Simulation summary

When a pair made of La substituting for Hf and Ta substituting for Hf in hafnium oxide HfO₂ (Pca2₁, orthorhombic) (charge +1, spin 1/2, about C1 symmetry, nucleus: Ta with 7 O at 1.93 to 2.24 Å, part of the defect, 5.1 Å from the atom with the most spin) is calculated with PBEsol on HSE06 geometries (remark: transition-metal guests' couplings missed their lab check; a lower, rearranged state exists; the PAW potential made test molecules' isotropic parts too large; the electron may be partly the host's own; the isotropic part lacks core polarization), the isotropic ¹⁸¹Ta hyperfine coupling a is -2.06 MHz.
We ran PBEsol on HSE06 geometries on a pair made of Ga substituting for Sn and Ta substituting for Sn in rutile SnO₂ (P4₂/mnm, tetragonal) (charge +1, spin 1/2, about Cs symmetry, nucleus: Ta with 6 O at 1.90 to 2.06 Å, part of the defect, 4.83 Å from the atom with the most spin) (remark: transition-metal guests' couplings missed their lab check; the PAW potential made test molecules' isotropic parts too large; the isotropic part lacks core polarization) and found that its isotropic ¹⁸¹Ta hyperfine coupling a is -1.91 MHz.